At the DFT (r2SCAN) level, a neutral Pt vacancy (next to 4 Au, 4 Pt and 4 Zn) in Pt3AuZn2 (P4/mmm) (24-atom cell) shows an average outward displacement of the defect's nearest neighbors of -0.033 Å and a displacement d_max of the most displaced host atom of 0.060 Å.
According to HSE06+D3, a freestanding sheet of ZnSbI (Cmcm, No. 63) (layer count 1) has a valence band maximum below the vacuum level of 5.26 eV.
At the rev-vdW-DF2 level, AlFeMn (P4/nmm, No. 129) shows an electronic density of states near the Fermi level (within about 0.2 eV) of 1.034 states/eV per atom, a spin polarisation near the Fermi level of 33.18 % and a maximum atom-resolved spin moment of 1.684 Bohr magnetons.
At the DFT (r2SCAN) level, the AlGa2InO6 (010) surface (C2/c, No. 15) (9.0 Å thick) shows a conduction band minimum below the vacuum level of 5.12 eV.
At the optB88-vdW level, Ga9Cu2Sc3 (Immm, No. 71) shows an electronic density of states near the Fermi level (within about 0.4 eV) of 0.358 states/eV per atom.
According to r²SCAN+D3(BJ)-ATM, Au4Ag5In (C2/m) (remark: doubtful) has an electronic density of states near the Fermi level (within about 0.2 eV) of 0.235 states/eV per atom.
According to hybrid DFT (HSE06), the neutral oxygen vacancy in CuAcTeO6 (P312, No. 149) (27-atom supercell, referenced to the pure elements) (remark: doubtful: two programs disagree under PBEsol) has a defect formation enthalpy ΔHf of 1.06 eV.
At the r²SCAN-L level, the GaZn2Y (10-10) surface (P6_3/mmc, No. 194) (11.1 Å thick) (remark: doubtful: it includes the strain energy of another functional's geometry) shows a surface energy γ of 1.25 J/m^2.
At the DFT (PBEsol) level, N substituting for S in famatinite Cu3SbS4 (I-42m) (6.25% N) shows an electronic density of states near the Fermi level (within about 0.4 eV) of 0.361 states/eV per atom.
At the PET-MAD-S 1.6 (machine-learned potential) level, a platinum-for-germanium substitution in MgGeP2 (I-42d, No. 122) (substitution level 1/8) shows an energy of substitution of 0.96 eV.
According to MACE-MPA-0 (machine-learned potential), Zn4Ag3Co (P4/mmm, No. 123) has a G_VRH of 30.44 GPa, an aggregate Young's modulus Y (VRH) of 82.16 GPa, an elastic stiffness coefficient c11 of 120.4 GPa, an elastic stiffness coefficient c12 of 67.59 GPa, an elastic stiffness coefficient c13 of 84.65 GPa and an elastic stiffness coefficient c33 of 105.1 GPa.
At the rVV10 level, a freestanding sheet of Pt3Zr2Se10 (C2/m, No. 12) (2L) shows a conduction band minimum below the vacuum level of 4.94 eV.
According to DFT (r2SCAN), the Cu2Au4Ba3 (110) surface (C2/m, No. 12) (8.5 Å thick) has a work function φ of 2.71 eV.
According to SCAN, In5Sb3S3 (Pmm2, No. 25) (remark: doubtful: it includes the strain energy of another functional's geometry) has a ΔHf of -0.37 eV/atom.
According to MACE-MPA-0 (machine-learned potential), VMnCoPt (P-1) has a K0 of 179 GPa.
According to DFT (PBEsol), a tantalum-for-titanium substitution in TiWC2 (Pmm2, No. 25) (substitution level 1/8) has an energy of substitution of -0.28 eV.
According to DFT (PBEsol), Sr substituting for Ba in BaTaSe3 (P63/mmc) (1 in 6) has an energy of substitution of 0.58 eV.
According to HISS, the Nb9Ta (101) surface (P4/mmm, No. 123) (9.6 Å thick) has a calculated band gap of 0.00 eV.
At the DFT (PBEsol) level, Al2Nb2Ti3C3 (R3m, No. 160) shows a ΔHf of -0.76 eV/atom.
According to HISS, a (10-10)-oriented slab of CdCaCs2I6 (approximately 7 Å thick, with Cl on the outermost I sites) has a calculated band gap of 4.39 eV.
At the r²SCAN+rVV10 level, the Ni3W4 (010) surface (Cm, No. 8) (5.3 Å thick) (remark: doubtful: the cells may differ in a second way, such as a distortion that only some of them made, so their differences needn't come from the stated change) shows a work function φ of 4.37 eV.
According to optPBE-vdW, the (110) surface of PtNi5 (P4/mmm) (7.3 Å film) has an electronic density of states near the Fermi level (within about 0.2 eV) of 1.738 states/eV per atom, a spin polarisation near the Fermi level of -73.10 % and a maximum atom-resolved spin moment of 0.693 Bohr magnetons.
At the DFT (r2SCAN) level, PdBaSbO6 (P312, No. 149) shows an electronic density of states near the Fermi level (within about 0.2 eV) of 0.778 states/eV per atom, a G_VRH of 35.81 GPa, an aggregate Young's modulus Y (VRH) of 95.39 GPa, an elastic stiffness coefficient c11 of 183.3 GPa, an elastic stiffness coefficient c12 of 98.98 GPa and an elastic stiffness coefficient c13 of 56.53 GPa.
According to MACE-MPA-0 (machine-learned potential), MoCr2W2ZrN6 (P312, No. 149) has an atomic volume of 9.9 Å3/atom.